Computed values

formula  space group  case  functional  quadrupole coupling eQVzz/h of ⁶⁹Ga [MHz]  net spin on the atom (in its Voronoi cell) [electrons]
beta-Ga2O3  C2/m  Ca on Ga's site next to In on Ga's site, charge 0, spin 1/2, on the Ga site with 6 O at a mean 2.00 Å and the Ga site with 6 O at a mean 2.00 Å, about C1 symmetry, nucleus: Ga with 6 O at 1.93 to 2.06 Å, 2.06 Å from the atom with the most spin  DD-PBE0 on HSE06 geometries  16.6  -0.005
wurtzite GaN  P63mc  Fe on Ga's site next to S on N's site, charge 0, spin 2, about Cs symmetry, nucleus: Ga with 4 N at 1.92 to 1.97 Å, 2.88 Å from the atom with the most spin, mean of 2 alike  DD-PBE0 on HSE06 geometries  5.02  0.005
monoclinic ZnGaInO4  P2/m, no. 10  Li_Zn-Mg_Zn complex, Ga and Zn ordered in rows, charge +1, spin 1, about Cs symmetry, nucleus: Ga with 4 O at 1.84 to 1.87 Å, 2.67 Å from the atom with the most spin, mean of 2 alike  PBEsol on HSE06 geometries  10.6  -0.002